Simulation summary

TiCu3P2 (space group C2/m) | r²SCAN+rVV10 | volume 13.7 Å³/atom
NiWSiO6 (space group P-1) | r²SCAN+U (remark: the magnetic order is undecided) | largest atomic moment 1.71 μB | magnetisation 0.11 T | lead of parallel spins over the best other order -3 meV per magnetic atom
Ca1 O2 Sr1 (space group Fd-3m) | r2SCAN meta-GGA | energy of formation -3.07 eV/atom
Bi1 O6 Rh1 Ru1 (space group P312) | r²SCAN+rVV10 | net moment 0.22 μB/atom
Ti3N2 (space group R-3c), (01-15) surface | r2SCAN meta-GGA | work function 3.18 eV
BeGa2GeN4 (space group C2221) | r2SCAN meta-GGA | net moment 0.00 μB/atom
Cu2 Ga2 O5 (space group P-1) | r2SCAN meta-GGA | largest atomic moment 0.60 μB | magnetisation 0.00 T | lead of parallel spins over the best other order -66 meV per magnetic atom
Al2 Ge1 (space group Pmma) | r2SCAN meta-GGA | volume 19.2 Å³/atom
Ca1 Mn2 Na1 O12 Y2 Zr2(001) surface (space group Cc) | r2SCAN meta-GGA (remark: may be polar) | surface energy 1.30 J/m2
Ba1 Cu2 O7 Si2 (space group Pnma) | r2SCAN meta-GGA | spin polarisation of a current along its best direction 0.00 % | largest altermagnetic splitting 0.00 eV | mean altermagnetic splitting 0.000 eV | lead of the best altermagnetic order over the best other -0.3 meV per magnetic atom
As2 Rh5 (space group P63cm) | r²SCAN+rVV10 | volume 14.1 Å³/atom
Fe1 Ge2 Rh1 Y1 (space group P4/nmm), double counting: fixed, bands: pbesol, kelvin: 600 | PBEsol+DMFT at 600 K with a fixed double counting, paramagnetic | paramagnet's gap by DMFT 0.0 eV | mass enhancement by DMFT 3.10 | electronic heat capacity coefficient γ by DMFT, per formula unit 29.9 mJ/(mol K²) | paramagnet's largest lasting local moment along one axis by DMFT 1.60 μB | largest instantaneous local moment along one axis by DMFT 2.28 μB
NbMn2C2 (space group R-3m), (01-15) surface | r2SCAN meta-GGA | work function 4.03 eV
Ba1 Cu2 S2 (space group I4/mmm) | DD-r²SCANH with spin-orbit coupling | excess of the least direct gap over the band gap by DD-r2SCANH 0.00 eV
C3 N6 Y2 (space group R-3c) | r2SCAN meta-GGA | volume 16.2 Å³/atom
La2ZnNiS5 (space group P21) | r²SCAN+rVV10 | density 4.99 g/cm³ | energy above competing phases 94 meV/atom | cohesive energy 5.03 eV/atom
orthorhombic CuGeO3 | r²SCAN+U+rVV10 (remark: not an altermagnet) | spin polarisation of a current along its best direction 0.00 % | largest altermagnetic splitting 0.00 eV | mean altermagnetic splitting 0.000 eV
Ag1 Nb1 O3 (space group I41) | r2SCAN meta-GGA | density 5.29 g/cm³ | energy above competing phases 143 meV/atom | cohesive energy 5.52 eV/atom; vs experimental value: Ag1 Nb1 O3 (phase not stated): density 6.8 g/cm³ (theoretical (X-ray) density)
Br2 I2 Ir1 (space group Immm) | r²SCAN+rVV10 | energy of formation -0.16 eV/atom
Fr3NaPt2BiSb3 (space group Pm) | r²SCAN+rVV10 | shear modulus 6 GPa | Young's modulus 16 GPa
Co2 In1 Ni3 (space group Cm) | r2SCAN meta-GGA | volume 12.7 Å³/atom
Cl12 Re1 Te2 (space group P-1) | a test of r²SCAN+rVV10's magnetic order (no splitting calculated) | mean altermagnetic splitting in HSE06 0.000 eV
Au1 Se2 Tl1 (space group P4/mbm) | r²SCAN+rVV10 | energy of formation -0.25 eV/atom
Ag26W7O34 (space group P2) | HSE06 hybrid DFT | computed band gap 1.46 eV